Simulation summary

r2SCAN meta-GGA gives Co3Ni3PdPt in No. 69 a density of 11.34 g/cm³, a mean distance to the nearest neighbour of 2.531 Å, a lattice constant a of 7.103 Å, a lattice constant b of 7.432 Å, a lattice constant c of 14.53 Å and a mean distance from Pt to its 12 nearest neighbours of 2.569 Å.
DFT-LDA predicts that a H(i)^0 center in La2O in No. 123 (24-atom supercell) has a density of states within about 0.4 eV of the Fermi level of 0.800 states/eV per atom.
r2SCAN+D3(BJ) predicts that S2ScTe in No. 11 has a lattice constant a of 3.847 Å, a lattice constant b of 3.747 Å, a lattice constant c of 11.81 Å, a density of 4.678 g/cm³, a mean distance to the nearest neighbour of 2.650 Å and a mean distance from Te to its 5 nearest neighbours of 2.783 Å.
DFT (PBEsol) gives HfSi2Ti2 in No. 127 a density of states within about 0.2 eV of the Fermi level of 0.757 states/eV per atom.
r2SCAN+SOC gives the (010) surface of PdZn5 in Cmmm (11.5 Å film) (remark: doubtful) a density of states within about 0.2 eV of the Fermi level of 0.247 states/eV per atom.
HSE03 gives Al6CuPt3 (11-20) in No. 156 (6.3 Å thick layer) (remark: doubtful) a density of states within about 0.2 eV of the Fermi level of 0.352 states/eV per atom.
r2SCANh gives Sc2IrBiO8 in Cmmm (remark: not the ground state) a computed widest gap near the Fermi level of 1.284 eV, a computed gap between filled and empty levels of 1.284 eV and a largest spin moment on one atom of 1.186 μB.
DFT (PBEsol) predicts that Ni substituting for Cu in MgPtCuIn in F-43m (1 in 8) has a substitution energy of -0.08 eV.